Simulation summary

HSE06 ΔSCF on r²SCAN+rVV10 geometries gives a Hf atom (in C6H19HfN3; bonded to 3 N, and to 3 O of the surface) of reacted Hf(NMe2)4 (split into C6H19HfN3 (with H from the slab, on Hf and O) and C2H7N (with H from the slab, with no bond to the surface)) on hydroxyl-covered m-HfO2(-111) with terminal OH at 2.3/nm², bridging OH at 2.3/nm² and H2O at 2.3/nm² (coverage 0.76 per nm²) (remark: its lab check passed, but had no case like this; other products may be lower; less sure for a transition metal in a compound) an EB(Hf 4f7/2) − EB(substrate Hf 4f7/2) of -0.01 eV.
PBEsol ΔSCF on r²SCAN+rVV10 geometries predicts that a Hf atom (bonded to 4 Cl, and to O and F of the surface) of intact adsorbed HfCl4 on wurtzite ZnO(10-10) fluorinated to 11.9 F/nm² (coverage 0.75 per nm²) (remark: not checked against measurements; the surface is metastable, as it has a lower form; at best metastable, as a reacted form is lower; a bond of the surface opens; less sure for a transition metal in a compound) has a Hf 4f7/2 core-level shift with respect to Hf bound to 4 Cl atoms in gaseous HfCl4 of -0.41 eV.
PBEsol ΔSCF on r²SCAN+rVV10 geometries gives a Hf atom (in C8H21HfN2S; bonded to 2 N and S, and to 2 O of the surface) of the adsorbed product of the step O-Hf(NEt2)3* + H2S → O-Hf(NEt2)2(SH)* + HNEt2 (earlier: Hf(NEt2)4 binds at O-H and loses NEt2 as HNEt2) on α-cristobalite SiO2 (101) with silanol number αOH = 4.9 nm⁻² (single silanols) (coverage 0.61 per nm²) (remark: not checked against measurements; the product may have lower forms; less sure for a transition metal in a compound) a core-level Hf 4f7/2 binding-energy shift (relative to Hf bonded to 4 N in gaseous Hf(NEt2)4) of 0.90 eV.
PBEsol ΔSCF on r²SCAN+rVV10 geometries gives a Hf atom (in C8H25HfN4; bonded to 4 N, and to O of the surface) of reacted Hf(NMe2)4 (turned into C8H25HfN4 (with H from the slab, on O)) on OH/H-terminated Si0.5Ge0.5(100) (OH on Si and H on Ge of each dimer, alternating sides along the row) (coverage 0.82 per nm²) (remark: not checked against measurements; one random arrangement of the alloy; other products may be lower; less sure for a transition metal in a compound) a XPS chemical shift of Hf 4f7/2 with respect to Hf bonded to 4 N in TDMAHf vapor of -0.46 eV.
RPBE ΔSCF on r²SCAN+rVV10 geometries gives a Hf atom (bonded to 4 N, and to O of the surface) of intact adsorbed Hf(NEt2)4 on Ru(0001) with a quarter monolayer of atomic oxygen adsorbed at hcp hollows in a (2×2) arrangement (coverage 0.57 per nm²) (remark: not checked against measurements; less sure for a transition metal in a compound) a core-level Hf 4f7/2 binding-energy shift (relative to Hf bonded to 4 N in gaseous Hf(NEt2)4, after adding the adsorbate-free surface's work function) of 0.33 eV.
PBEsol ΔSCF on r²SCAN+rVV10 geometries predicts that a Hf atom (bonded to 4 N, and to C of the surface) of intact adsorbed Hf(NMe2)4 on clean (11-20) surface of the 4H polytype of SiC (coverage 0.93 per nm²) (remark: not checked against measurements; partly dissociated, with a bond stretched by over 18%; less sure, as electrons probably drifted into a level that the hole pulls down; less sure for a transition metal in a compound) has a XPS chemical shift of Hf 4f7/2 with respect to Hf bonded to 4 N in TDMAHf vapor of 2.03 eV.
PBEsol ΔSCF on r²SCAN+rVV10 geometries predicts that a Hf atom (in Cl5H5HfN3Si2; bonded to 3 N, and to 4 N of the surface) of the adsorbed product of the step Hf-N-H* + Si2Cl6 → Hf-N-Si(SiCl3)Cl2* + HCl (earlier: HfCl4 binds at N-H and loses Cl as HCl, then NH3 replaces the grafted group's Cl with NH2, releasing HCl (three times); SiCl3 = trichlorosilyl) on β-Si3N4 (0001) with surface densities of 6.0 nm⁻² for NH2 and 6.0 nm⁻² for NH (coverage 0.67 per nm²) (remark: not checked against measurements; the product may have lower forms; less sure for a transition metal in a compound) has a Hf 4f7/2 core-level shift with respect to Hf bound to 4 Cl atoms in gaseous HfCl4 of -4.81 eV.
HSE06 ΔSCF on r²SCAN+rVV10 geometries predicts that a Hf atom (bonded to 3 N and 5 C, and to F of the surface) of intact adsorbed HfCp(NMe2)3 on Si(100)-(2×1), with one F on each dimer atom (coverage 0.85 per nm²) (remark: not checked against measurements; partly dissociated, with a bond stretched by over 18%; at best metastable, as a reacted form is lower; less sure for a transition metal in a compound) has a shift in Hf 4f7/2 binding energy from that of Hf bound to 3 N and 5 C in tris(dimethylamido)cyclopentadienylhafnium vapour of 1.51 eV.
PBEsol ΔSCF on r²SCAN+rVV10 geometries gives a Hf atom (in C8H26HfN4; bonded to 4 N, and to 2 O of the surface) of reacted Hf(NMe2)4 (turned into C8H26HfN4 (with H2 from the slab, on O)) on β-phase Ga2O3 (010) facet with a hydroxyl layer of 5.8 terminally bound and 5.8 bridge-bonded OH per nm² (coverage 0.73 per nm²) (remark: not checked against measurements; other products may be lower; less sure for a transition metal in a compound) a XPS chemical shift of Hf 4f7/2 with respect to Hf bonded to 4 N in TDMAHf vapor of 1.09 eV.
HSE06 ΔSCF on r²SCAN+rVV10 geometries gives a Hf atom (in C4H12HfN2; bonded to 2 N, and to 3 O of the surface) of the adsorbed product of the step O-H* + O-Hf(NMe2)3* → (O)2Hf(NMe2)2* + HNMe2 (earlier: Hf(NMe2)4 binds at O-H and loses NMe2 as HNMe2) on OH-terminated amorphous Ta2O5 (4.7 OH nm⁻²) (coverage 0.79 per nm²) (remark: not checked against measurements; one small patch, and a learned potential made the glass; the surface is metastable, as it has a lower form; the product may have lower forms; less sure for a transition metal in a compound) a XPS chemical shift of Hf 4f7/2 with respect to Hf bonded to 4 N in TDMAHf vapor of 0.33 eV.
HSE06 ΔSCF on r²SCAN+rVV10 geometries predicts that a Hf atom (in Cl2Hf; bonded to 2 Cl, and to 4 O of the surface) of the adsorbed product of the step O-H* + O-HfCl3* → (O)2HfCl2* + HCl (earlier: HfCl4 binds at O-H and loses Cl as HCl) on hydroxylated monoclinic ZrO2(-111), with 4.5 bridging OH per nm² (coverage 0.75 per nm²) (remark: not checked against measurements; the product may have lower forms; less sure for a transition metal in a compound) has a Hf 4f7/2 core-level shift with respect to Hf bound to 4 Cl atoms in gaseous HfCl4 of -3.84 eV.